Simulation summary

Compound  Case  Functional  Remark  Result
substitutional N at the O site in low-density amorphous InGaZnO4 (ρ = 4.75 g/cm³)  original O-site coordination: Ga, Zn and In at 1.83, 2.00 and 2.06 Å, respectively  DFT-r2SCAN  a learned potential made the glass; not checked against measurements, and a related check on crystals missed; the RPA puts such levels lower in energy; one site in one model  transition level ε(−1/+1) measured down from the CBM 0.79 eV
(10-10) face of GaN with no preadsorbed species  etch step CH3Cl(g) → CH3 (on 1 N) + Cl (on 1 Ga) (CH3Cl breaking its C-Cl bond), 0.99 nm² slab model  r2SCAN+rVV10  charges from the smooth valence density  q_Bader(reacting Ga) at the TS 1.61 e; q_Bader(reacting N) at the TS -1.45 e; q_Bader(reacting C) at the TS -0.10 e; q_Bader(reacting Cl) at the TS -0.49 e
SiH3I_ads → SiH3_ads + I_ads on silicon-terminated NiSi2(111)  -  RPBE//rev-vdW-DF2  -  transition-state energy relative to the gas-phase reactant 0.65 eV
H_i in a-Ga-Zn-O (Ga:Zn = 2:1)  168-atom model no. 4  HSE06 (relaxed in HSE06)  a learned potential made the glass; not checked against measurements; the RPA puts such levels lower in energy  +1/-1 charge-state transition level measured downward from the CBM (each charge at its preferred site, non-hydride configurations excluded at -1) -0.26 eV; E_CBM − ε(+1/-1), each charge state in its own ground-state site -0.25 eV
bare W(110)  reaction Hf(NO3)4 → HfN4O12* (with its ring open) at a full inhibitor layer of acetic acid (bound by AcOH → C2H3O2* + ½ H2; 7.4 per nm²), 1.48 nm² cell  optB88-vdW//r2SCAN+rVV10  not checked against measurements; its electronic state is in doubt; other bonds change too; the inhibitors move aside, over an unknown barrier  ΔE_rxn (separated reactants → adsorbed products) -2.51 eV
reactant complex of the gas-phase abstraction Cu(iPr-amd) + H → Cu(CH3CH(CH2)NC(CH3)NCH(CH3)CH3) + H2  doublet; iPr-amd: N,N'-diisopropylacetamidinate  r2SCAN-D4//ωB97X-D3(BJ)  not checked against measurements  ΔH_298 with respect to the isolated reactants -227.6 kJ mol⁻¹
a-InGaO (In:Ga = 3:1)  In atom (bonded to 5 O and 1 H; to 6 O without the defect; 2.05 Å from the defect) at an O vacancy holding one H (charge -1; as H on metal; the missing O was bonded to 3 In and 1 Ga; nearest metals In at 2.1 Å, Ga at 2.2 Å, In at 2.5 Å, In at 2.7 Å and In at 3.7 Å)  LAK on r2SCAN geometries  such values missed their lab check, which had only other elements; a learned potential made the glass; it may ionize in a larger cell; metals trap two of the electrons, and in HSE06 such forms are almost never as stable as charge +1  C_Q(¹¹⁵In) 213 MHz
surface reaction SiH(ads) → H(ads) + Si(ads) on Ru(10-11)  -  RPBE//rev-vdW-DF2  the saddle is mainly another motion than the bond's breaking  intrinsic activation energy of the surface step, from the adsorbed reactant 0.57 eV